Computed values

Formula, Space group, Method, Remark, Result
rock-salt LaO, -, r2SCAN, -, phonon-limited resistivity at 300 K along the best direction 32.23 μΩ cm
kyawthuite (BiSbO4), C2/c, an optimally tuned hybrid with spin-orbit coupling, -, calculated band gap 4.57 eV
SmTiO3Cl, C2/m, HSE06, 4f levels left out, calculated band gap 5.03 eV
sodium rhenium fluoride (NaReF6), "P4_2/mcm, tetragonal", HSE06, -, calculated band gap 1.93 eV